| compound | case | theory | remark | total Bader charge of the gas-derived atoms at the transition state [e] | sum of the Bader charges of the atoms from the gas phase (products adsorbed) [e] |
|---|---|---|---|---|---|
| amorphous SiO2 with 1.4 × 10¹⁴ free OH groups/cm² | etch step (*O)2SiF2 + Cl2(g) → (*O)SiClF2 + *OCl (Cl2 breaking the Si-O back bond; once the site has reacted with 1 HF), reacting Si: initial d(Si-F) = 1.58, 1.58 Å, d(Si-O) = 1.59, 1.61 Å, 1.61 Å bond broken, 1.45 nm² supercell | r2SCAN+rVV10 | one patch of a glass that a learned potential made; one site of one small amorphous model; other bonds change too; the surface is metastable, as it has a lower form; charges from the smooth valence density | -0.29 | -0.54 |